r2SCAN+rVV10 predicts that the (010) AlI2Cl5 surface (space group Pmn2_1) has an E_surf of 0.08 J m-2. DFT-r2SCAN gives the (10-10) surface of La3CSb (space group P63/mmc) a vacuum work function of 2.98 eV. r2SCAN, with independent particles predicts that CoIr2 (space group Immm) has a thin-film extinction coefficient (k) at λ = 193 nm of 2.00, an index of refraction of the film at 193 nm of 1.03 and a thickness needed to block 193 nm light to OD 3 of 56 nm. DFT-r2SCAN gives the (10-11) ScHf3Zr2 surface (space group P-62m) an E_surf of 2.04 J m-2.